Calculated properties

Task: estimate the r2SCAN+rVV10 result for InHg2LiTe4(001) surface in I-42m, No. 121.
Answer: ionization potential (IP) 5.6 eV

Q: What does r2SCAN+U give for Ta2Mn2Cu3O12(100) surface in Pn-3, No. 201?
A: The ionization potential (IP) is 6.3 eV.

Task: estimate the r2SCAN+rVV10 result for h-BN(0001) surface.
Answer: ionization potential (IP) 6.1 eV

Task: estimate the DFT-r2SCAN result for CaLiB9(310) surface in C2/m, No. 12.
Answer: ionization potential (IP) 3.4 eV

Q: What does DFT-r2SCAN give for the (100) surface of Li2BaSiS4 in I-42m?
A: The ionization potential (IP) is 6.3 eV.

Q: What does DFT-r2SCAN give for the (01-12) surface of delafossite CuGaO2 in R-3m?
A: The ionization potential (IP) is 4.9 eV.

Task: estimate the DFT-r2SCAN result for the (110) surface of Sc2TiO5 in Cmc21.
Answer: ionization potential (IP) 6.4 eV

Q: What does DFT-r2SCAN give for Al2Ga4O9(100) surface in C2/m, No. 12?
A: The ionization potential (IP) is 7.2 eV.

Task: estimate the r2SCAN+rVV10 result for PtSr2O3(010) surface in Imm2, No. 44.
Answer: ionization potential (IP) 2.3 eV

Q: What does DFT-r2SCAN give for the (10-10) surface of hexagonal InGaO3 in P63/mmc?
A: The ionization potential (IP) is 6.2 eV.

Task: estimate the DFT-r2SCAN result for CuP15(001) surface in P21/m, No. 11.
Answer: ionization potential (IP) 5.7 eV

Task: estimate the r2SCAN+rVV10 result for AlGeTe(0001) surface in R-3m, No. 166.
Answer: ionization potential (IP) 5.0 eV

Task: estimate the r2SCAN+rVV10 result for chalcopyrite MgGeP2(110) surface.
Answer: ionization potential (IP) 5.7 eV

Task: estimate the DFT-r2SCAN result for Zr2GeO6(001) surface in C2/c, No. 15.
Answer: ionization potential (IP) 7.8 eV

Q: What does DFT-r2SCAN give for Sn2NaI3Br2(110) surface in Cmcm, No. 63?
A: The ionization potential (IP) is 6.1 eV.

Task: estimate the r2SCAN+rVV10 result for ScKTe2(10-14) surface in R-3m, No. 166.
Answer: ionization potential (IP) 4.6 eV

Task: estimate the DFT-r2SCAN result for the (001) surface of InAlS2 in C2/c.
Answer: ionization potential (IP) 5.9 eV

Q: What does r2SCAN+rVV10 give for Bi2NaKTe4(01-18) surface in R-3m, No. 166?
A: The ionization potential (IP) is 4.9 eV.

Q: What does DFT-r2SCAN give for Sr9Ge2S8(20-1) surface in P2, No. 3?
A: The ionization potential (IP) is 3.0 eV.

Task: estimate the DFT-r2SCAN result for ZnCa2O3(310) surface in Cmc21, No. 36.
Answer: ionization potential (IP) 4.0 eV

Task: estimate the DFT-r2SCAN result for Mg5O4Te(001) surface in P-421m, No. 113.
Answer: ionization potential (IP) 6.5 eV

Task: estimate the r2SCAN+rVV10 result for the (0001) surface of B3Se2S in P-3m1.
Answer: ionization potential (IP) 5.3 eV

Task: estimate the r2SCAN+rVV10 result for Hf2Ba3KRbO5ClF5(001) surface in P4/nmm, No. 129.
Answer: ionization potential (IP) 5.0 eV

Task: estimate the DFT-r2SCAN result for Sr3As2O8(0001) surface in R-3m, No. 166.
Answer: ionization potential (IP) 4.9 eV